DFT results

| Formula | Symmetry | Case | Theory | Remark | Result |
|---|---|---|---|---|---|
| Rb<sub>2</sub>BaZn<sub>2</sub>S<sub>4</sub> | P-1, No. 2 | P-1 order with 25% unlike pairs | r²SCAN | - | calculated density 3.551 g/cc; average distance from each atom to its closest neighbor 2.621 Å; cell parameter a 8.075 Å; b-axis length 8.810 Å; c-axis length 8.826 Å |
| CuScSeTe | R3m, No. 160 | - | B3PW91 | - | calculated smallest direct gap 2.100 eV |
| BaCaSn<sub>2</sub>O<sub>6</sub> | Amm2, No. 38 | - | PBEsol | doubtful | hole effective mass (harmonic mean over directions) 1.362 m_0 |
| TaPt<sub>2</sub> | Fd-3m, No. 227 | on the lattice of TaCo2 | PBEsol | - | N(E) within ~0.2 eV of E<sub>F</sub> 0.643 states/eV per atom; Hill shear modulus 353.8 GPa; polycrystalline Young's modulus (Hill) 941.1 GPa; elastic stiffness constant C<sub>11</sub> 1258 GPa; elastic stiffness constant C<sub>12</sub> 755.2 GPa; elastic stiffness constant C<sub>44</sub> 444.9 GPa |
| IrCu4Ag | P3m1 | +3% uniaxial strain along [11-20] | BEEF-vdW | - | strain-induced change in total energy 3.995 meV/atom; uniaxial stress (tension positive) 3.345 GPa |
| PdAuSn | F-43m | on the lattice of AgAuSn | r²SCAN | - | N(E) within ~0.2 eV of E<sub>F</sub> 0.488 states/eV per atom; average electron speed at the Fermi level 8.964 10⁵ m/s |
| α-IrSn<sub>4</sub> | - | - | HSE06 | - | N(E) within ~0.4 eV of E<sub>F</sub> 0.191 states/eV per atom |
| Ti<sub>2</sub>Nb<sub>2</sub>B<sub>3</sub> | R-3m, No. 166 | - | r²SCAN | doubtful: two programs disagree under PBEsol | c-axis length 30.01 Å |
| TaCu<sub>6</sub>Al<sub>5</sub> | Cmmm, No. 65 | +1.6% biaxial strain in the (001) plane | r²SCAN+SOC | - | volume per atom 13 A^3/atom |
| Sr6CSeCl6 | P4/mmm | - | GAM | - | formation energy per atom -1.6 eV per atom |
| VMo<sub>3</sub> | Fm-3m, No. 225 | at 7.5 GPa | TPSS | - | volume per atom 15 A^3/atom |
| ZnMgAsO<sub>4</sub>F | C2/c, No. 15 | - | SevenNet-0 (machine-learned potential) | without LO-TO splitting | ω<sub>max</sub>(Γ) 837 cm-1 |
| HfZrTi<sub>2</sub>Si<sub>8</sub> | Pm, No. 6 | +1.6% biaxial strain in the (100) plane, other dimensions held | LAK | - | calculated energy gap 0.0 eV |
| Ti<sub>4</sub>O<sub>5</sub> | I4/m, No. 87 | - | PBEsol | - | N(E) within ~0.2 eV of E<sub>F</sub> 0.431 states/eV per atom |
| LiAg2MoO3F3 | R3 | on the lattice of Na2LiMoO3F3 | HSE06 | - | average distance from each atom to its closest neighbor 1.944 Å; average Ag-site bond length (6 nearest neighbors) 2.400 Å |
| Ni2AgCu5 | Pmm2 | -1% uniaxial strain along [100] | HSE06 | - | volume per atom 12 A^3/atom |